{"formula": "O6Ru2Sr", "sg": "P-31m", "case": "P_O defect, 1 out of 18", "xc": "HSE06", "remark": "doubtful: it includes the strain energy of another functional's geometry", "substitution energy [eV]": 1.21}
{"formula": "A15 GeNb3", "case": "Re_Nb defect, 1 out of 24", "xc": "HSE06", "remark": "doubtful: the cells may differ in a second way, such as a distortion that only some of them made, so their differences needn't come from the stated change", "substitution energy [eV]": -0.37}
{"formula": "GeMg3P4Rb2", "sg": "C222", "case": "C_P defect, 1 out of 16", "xc": "HSE06", "lattice constant a [Å]": 5.969, "lattice constant b [Å]": 14.40, "lattice constant c [Å]": 5.973, "mean distance from the doped site to its 4 nearest neighbours [Å]": 2.148, "change in volume per atom [%]": -0.874}
{"formula": "BaLaO6Ti2", "sg": "P4/mmm", "case": "neutral N_i defect, 30-atom host supercell", "xc": "HSE06", "density of states within about 0.4 eV of the Fermi level [states/eV per atom]": 0.173}